Simulation summary

ordered Si0.5Ge0.5O2 (space group #186) | SevenNet-0 (machine-learned potential) | average volume per atom 19.1 Å3/atom
B6N5As (space group #8), P = 8 GPa | r2SCAN meta-GGA | lattice parameter a 10.01 Å | cell length b 2.665 Å | lattice parameter c 6.468 Å | theoretical density 4.206 g/cm³ | mean nearest-neighbor separation 1.595 Å | shortest As nearest-neighbour distance 1.847 Å
Zr3SnO8 (space group #121) | DFT (PBE) | theoretical density 6.217 g/cm³ | mean nearest-neighbor separation 2.045 Å | lattice parameter a 5.114 Å | lattice parameter c 10.63 Å
ordered Hg0.5Zn0.5S0.375Te0.625 (space group #156) | r2SCAN meta-GGA | calculated band gap 0.00 eV
HfS2 (space group P-3m1), on the lattice of HfSe2 | PBE+D3(BJ) | isotropic shear modulus μ (Hill approximation) 18.12 GPa | E_VRH 40.72 GPa | C11 114.7 GPa | C12 13.84 GPa | C13 -2.30 GPa
SnGe (space group P63mc) | GFN1-xTB (tight binding) | energy difference ΔE with respect to the R3m phase -44.65 meV per atom
ordered Cd0.5Hg0.5S (space group #115), biaxially strained by -2.25% in the (001) plane | HSE06 hybrid DFT | calculated min. direct gap 0.895 eV
PbZnSSe (space group #156) | HSE06@PBE | calculated band gap 1.30 eV
ordered Mg0.5Zn0.5SiO3 (space group #26) | SevenNet-l3i5+D3(BJ) (machine-learned potential) | bulk modulus 256 GPa
CaZn3O4 (space group P3m1) | DFT (PBEsol) | C13 91.07 GPa | C33 184.0 GPa | C44 6.57 GPa | Poisson's ratio ν_H in the Hill approximation 0.424
Pd5B (space group #139) | PET-OMat-S (machine-learned potential) | formation enthalpy -0.08 eV per atom
Pd2CrNiO4 (space group #10) | DFT (PBEsol) | D(E) averaged from about 0.2 eV below to about 0.2 eV above E_F 0.574 states/eV per atom
NaBiS2 (space group #166), P = 3 GPa | DFT (PBEsol) | ΔV/V_0 -5.884 %
PtSSe (space group #156), -1% uniaxial strain parallel to [1-100] | PBE+D3(BJ) | mean lateral strain ε_lat 0.428 %
Ga3AlN2P2 (space group Cm) | DFT (PBEsol) | average volume per atom 15.2 Å3/atom
ordered Na3.5Li0.5B2O5 (space group #1), biaxially strained by +2% in the (001) plane | DFT (PBE) | calculated band gap 3.60 eV
SnSb2S2Te2, two-dimensional crystal, in-plane ε_xx = ε_yy = +4% | DFT (PBE) | E_strained − E_unstrained 20.32 meV per atom | mean in-plane 2D stress (positive = tensile) 3.631 N/m
Sc2O3 (space group #148) | rigid-ion Morse (force field) | energy difference ΔE with respect to the R-3c phase 97.79 meV per atom
Hf3SnO8 (space group #115) | HSE06 hybrid DFT | calculated min. direct gap 4.261 eV
Hf3Ge3Si6N16 (space group #1) | DFT-LDA (remark: doubtful: it includes the strain energy of another functional's geometry) | formation enthalpy -1.13 eV per atom
Cs3SbAsBr9 (space group P3m1) | PET-OMat-S (machine-learned potential) (remark: without LO-TO splitting) | highest Γ-point phonon frequency 218 cm-1
SiO2 (space group C2221), +2% biaxial strain in the (001) plane, other dimensions held | rSCAN | calculated band gap 6.25 eV [experiment: unstrained SiO2 (phase not stated): band gap = 8.95 eV]
PdNi3 (space group #65), biaxially strained by -3.6% in the (100) plane | DFT (PBEsol) | calculated band gap 0.00 eV
3C-AlN, biaxially strained by +0.8% in the (001) plane | HSE06 hybrid DFT | calculated band gap 4.44 eV [experiment: unstrained AlN (zincblende, F-43m): band gap = 5.4 eV (298 K)]